Calculated properties

We ran r²SCAN on the O–Ge complex (O_N–Ge_Ga) in GaN (energetically preferred configuration in each charge state) (remark: the pair may not be bound; not checked against measurements) and found that its relaxation volume (charge +2, Fermi level at the valence band top) is 1.8 Å³, its relaxation volume (charge +2, Fermi level at the conduction band bottom) is 13.2 Å³, its slope of the formation energy with tensile biaxial strain in the (001) plane (charge +2, Fermi level at the valence band top) is -96 meV/% and its slope of the formation energy with tensile strain under uniaxial stress along [100] (charge +2, Fermi level at the valence band top) is -32 meV/%.
When a missing O atom (V_O) in α-Al2O3 (energetically preferred configuration in each charge state) is calculated with DD-r2SCAN (remark: not checked against measurements), the relaxation volume (charge +1, Fermi level at the valence band top) is 0.7 Å³ and the relaxation volume (charge +1, Fermi level at the conduction band bottom) is 8.7 Å³.
When one C atom captured by the Al monovacancy in Ni2Al3 (space group #164) (most stable Al vacancy site, C with 4 Ni and 1 Al neighbors) is calculated with r²SCAN (remark: rough, from a coarse k-mesh), the relaxation volume is -8.0 Å³.
We ran r²SCAN on Be on Rh's site in Rh (space group Fm-3m) and found that its relaxation volume (216-site supercell) is -3.9 Å³, its distance from the defect atom to the nearest Rh atom is 2.65 Å and its Bader charge of the Be defect atom is 1.49 e.
When a vacancy of La next to a vacancy of O in hexagonal La2O3 (space group P-3m1) (in its lowest form at each charge) is calculated with DD-r2SCAN (remark: not checked against measurements), the relaxation volume (charge -1, Fermi level at the valence band top) is 7.3 Å³, the relaxation volume (charge -1, Fermi level at the conduction band bottom) is 6.8 Å³, the slope of the formation energy with tensile biaxial strain in the (001) plane (charge -1, Fermi level at the valence band top) is -52 meV/%, the slope of the formation energy with tensile strain under uniaxial stress along [100] (charge -1, Fermi level at the valence band top, minimum over orientations) is -13 meV/% and the slope of the formation energy with tensile strain under uniaxial stress along [100] (charge -1, Fermi level at the valence band top, maximum over orientations) is -5 meV/%.
When a missing Cu atom (V_Cu) in Cu2Al3 (space group #164) is calculated with r²SCAN, the relaxation volume (180-site supercell) is -5.8 Å³ and the distance from the vacant site to the nearest Al atom is 2.35 Å.
When the vacancy–Cu complex (V_Co–Cu_Co) in fluorite-type CoSi2 (space group #225) (in the energetically most favorable arrangement on its migration route) is calculated with RPBE (remark: a rival form or path lies close; not checked against measurements), the relaxation volume is -1.3 Å³.
When O at an interstitial site (O_i) in NiAl (space group #221) (most favorable site neglecting zero-point motion, O coordination: 2 Al + 2 Ni) is calculated with r²SCAN (remark: rough, from a coarse k-mesh), the relaxation volume is 11.2 Å³.
We ran HSE on Fe at an interstitial site (Fe_i) in beta-Ga2O3 (in the energetically most favorable arrangement on its migration route) (remark: a rival form or path lies close; not checked against measurements) and found that its relaxation volume (charge +3, Fermi level at the valence band top) is 16.9 Å³ and its relaxation volume (charge +3, Fermi level at the conduction band bottom) is 39.2 Å³.
We ran r2SCAN (VASP) on Ag-site Be at the (111) ISF in cubic Ag (space group Fm-3m) and found that its relaxation volume (far from the fault) is -6.8 Å³.
We ran r²SCAN on P on N's site next to a vacancy of N in rock-salt ZrN (space group Fm-3m) (in the lowest form on its migration path) (remark: not checked against measurements) and found that its relaxation volume is 12.1 Å³.
When vanadium (V, which isn't a vacancy) on Co's site in B20 CoSi (space group P213) is calculated with r²SCAN (remark: not checked against measurements), the relaxation volume is 7.6 Å³, the local moment on the solute is 1.6 μB, the change in the total moment from the defect is 4.8 μB, the slope of the formation energy with tensile biaxial strain in the (001) plane is -144 meV/% and the slope of the formation energy with tensile strain under uniaxial stress along [100] is -52 meV/%.